GGA-PBEsol gives SrVB₄ (space group P6/mmm, hexagonal) an electronic DOS in a window of about ±0.2 eV centered on the Fermi energy of 0.373 states/eV per atom.

BLYP predicts that La₄PdAg₃ (space group Pmm2, orthorhombic) ((001) plane strained biaxially by -0.75%) has an electronic DOS in a window of about ±0.2 eV centered on the Fermi energy of 1.018 states/eV per atom.

HSE predicts that Sr₂ZrPbO₆ (space group R3, rhombohedral) (remark: doubtful: it includes the strain energy of another functional's geometry) has a formation enthalpy of -2.55 eV atom⁻¹.

r2SCAN+rVV10 predicts that TiNi5 (space group Cmmm) (+1.5% biaxial strain in the (001) plane, other dimensions held) has an electronic DOS in a window of about ±0.2 eV centered on the Fermi energy of 1.069 states/eV per atom, a strain energy of 7.226 meV per atom and a mean in-plane stress σ∥ (positive = tensile) of 6.705 GPa.

GGA-PBEsol gives Si₂CP₄ (space group Aea2, orthorhombic) a V/N of 19.7 Å³ per atom.

PET-OMat-S (machine-learned potential) predicts that TiMo (space group Pmmn, orthorhombic) has a V/N of 16.2 Å³ per atom.

r²SCAN gives In₃ScO₆ (space group R3̄, rhombohedral) (+1.8% [112̄0]/[0001] shear strain) a strain energy of 0.921 meV per atom and a shear stress of 1.220 GPa.

GGA-PBEsol gives YGaF₆ (space group Fm3̄m, cubic) an electron effective mass of 0.61 m_0.

HSE gives Li₇TaO₆ (space group R3, rhombohedral) ((101̄0) plane strained biaxially by +1%) a calculated band gap of 6.11 eV.

HSE gives Ni₃Co₃Ga₂ (space group Pmmm, orthorhombic) ((001) plane strained biaxially by +1.2%) (remark: doubtful: it relaxed to a cell whose proportions differ from the given one's by over 8%) an electronic DOS in a window of about ±0.2 eV centered on the Fermi energy of 0.274 states/eV per atom, a DOS spin polarization near EF of -0.26 %, a maximum spin magnetic moment on a single atom of 2.254 μB and a mean in-plane stress σ∥ (positive = tensile) of 2.320 GPa.

HSE gives Hf2V3Rh (space group R-3m) an electronic DOS in a window of about ±0.2 eV centered on the Fermi energy of 0.281 states/eV per atom, a Hill shear modulus of 82.05 GPa, a Young's modulus (Voigt–Reuss–Hill average) of 215.3 GPa, a single-crystal elastic constant C11 of 281.1 GPa, a single-crystal elastic constant C12 of 128.3 GPa and a single-crystal elastic constant C13 of 148.1 GPa.

HSE predicts that Hf₅ZrMnZn₅ (space group Imm2, orthorhombic) (remark: doubtful: it includes the strain energy of another functional's geometry) has a formation enthalpy of -0.09 eV atom⁻¹.